First-principles data

r²SCAN run on Sc2S3 [P-1, no. 2], Sb substituting for S (site 2 of 6), substituted fraction x = 1/24 finished: net spin magnetic moment per cell = 1 μ_B, maximum local spin moment = 0.376 μ_B
BEEF-vdW run on ZnTe [P6422, no. 181], Re substituting for Zn, substituted fraction x = 1/12 finished: net spin magnetic moment per cell = 1 μ_B, maximum local spin moment = 0.781 μ_B
r²SCAN run on MgGeP2O8 [C2/m], neutral H interstitial, 48-atom cell (remark: doubtful) finished: net spin magnetic moment per cell = 0.926 μ_B, maximum local spin moment = 0.121 μ_B
PBEsol run on FeVO4 [Imma, no. 74], As substituting for O (next to 1 V), substituted fraction x = 1/16 (remark: doubtful: the moment doesn't fit the electron count, so bands are partly filled on this k-mesh) finished: net spin magnetic moment per cell = 2.615 μ_B, maximum local spin moment = 3.290 μ_B
r²SCAN+rVV10 run on majindeite (Mg2Mo3O8), Fe substituting for Mg (4-fold site), substituted fraction x = 1/4 finished: net spin magnetic moment per cell = 4.004 μ_B
PBEsol run on KNaEuNbO5 [P4/nmm, no. 129], Sn substituting for Nb, substituted fraction x = 1/4 finished: net spin magnetic moment per cell = 23 μ_B, maximum local spin moment = 6.009 μ_B
LDA run on Zn2Cr3GaSe8 [R-3m], neutral Se vacancy (next to 2 Cr, 1 Ga and 1 Zn), 28-atom cell (remark: not the ground state; doubtful: the moment doesn't fit the electron count, so bands are partly filled on this k-mesh) finished: net spin magnetic moment per cell = 19.24 μ_B, maximum local spin moment = 3.705 μ_B
LDA run on ordered Hf0.5Zr0.5S0.75Se1.25 [P1, no. 1], neutral S vacancy (site 2 of 3), calculated in a cell of 48 atoms (remark: doubtful) finished: net spin magnetic moment per cell = 0.396 μ_B, maximum local spin moment = 0.066 μ_B
PBEsol run on RaThN2 [P63/mmc, no. 194], neutral N vacancy, calculated in a cell of 32 atoms (remark: doubtful) finished: net spin magnetic moment per cell = 0.325 μ_B, maximum local spin moment = 0.022 μ_B
TM run on CuSO3 [C2/m], Se substituting for O (2-fold site), 1 in 18 finished: net spin magnetic moment per cell = 0.001 μ_B, maximum local spin moment = 0.559 μ_B
r²SCAN run on rutile SnO2 [P42/mnm], As substituting for O, 1 in 16 finished: net spin magnetic moment per cell = 1 μ_B, maximum local spin moment = 0.446 μ_B
r²SCAN+D3(BJ)-ATM run on two-layer pseudowollastonite (CaSiO3) [C2/c], Cu substituting for Ca (site 2 of 2), 1 in 6 finished: net spin magnetic moment per cell = 1 μ_B, maximum local spin moment = 0.722 μ_B